| crystal | space group | system | theory | remark | result | measured |
|---|---|---|---|---|---|---|
| ordered ZnSe$_{0.875}$Te$_{0.125}$ | R3m | - | LDA | - | m$_e$* 0.09 m_e | - |
| CdZnGa$_4$O$_8$ | F$\bar{4}$3m | -1.2% (110) biaxial strain | GFN1-xTB (tight binding) | - | strain energy 1.497 meV atom⁻¹; average in-plane stress (tensile positive) -1.709 GPa | - |
| EuPtAlGa$_2$ | Imm2 | - | optB86b-vdW+U | - | electronic DOS g(E$_F$) 0.392 states/eV per atom; spin polarization ratio near the Fermi energy 4.59 %; largest local spin magnetic moment μ$_{spin}$ 6.705 μ_B | - |
| GaTe | - | two-dimensional (2D) nanosheet, +1% in-plane biaxial strain | LDA | - | hole eff. mass (directional harmonic avg.) 0.326 m_e | - |
| orthorhombic ZnSb | - | under uniaxial strain of -2% in the [100] direction | LDA | - | calculated bandgap 0.0 eV | unstrained ZnSb (orthorhombic, Pbca): band gap = 0.5 eV (indirect) |
| NbTaSi | Ima2 | using the HfTaSi cell parameters | r²SCAN | - | DOS near E$_F$ (about ±0.2 eV) 0.583 states/eV per atom | - |
| Sr$_3$FeTeO$_7$ | I4mm | - | PBE | - | heat of formation -2.0 eV/atom | - |
| HfTi$_2$V$_2$N$_5$ | R$\bar{3}$m | - | GFN1-xTB (tight binding) | doubtful: it relaxed to a cell whose proportions differ from the given one's by over 8% | average volume per atom 9 Å³ per atom | - |
| SbGa$_2$P$_2$As | Imm2 | -2% (100) biaxial strain | PBE | - | DOS near E$_F$ (about ±0.2 eV) 0.171 states/eV per atom; strain energy 7.785 meV atom⁻¹; average in-plane stress (tensile positive) -2.598 GPa | - |
| HfZrSe$_2$Te$_2$ | - | two-dimensional (2D) nanosheet | PBE | doubtful | DOS near E$_F$ (about ±0.2 eV) 0.136 states/eV per atom | - |
| Na2CuF4 | P21/c | - | PBEsol | - | magnetic moment 0.1 μB/atom | - |
| ordered InTe$_{0.5}$S$_{0.5}$ | Ima2 | at 4 GPa | r²SCAN | - | a 6.693 Å; lattice constant b 7.925 Å; lattice parameter c 7.952 Å; D$_{calc}$ 6.131 g/cm³; ⟨d$_{NN}$⟩ 2.770 Å; smallest first-neighbour distance of tellurium 2.794 Å | - |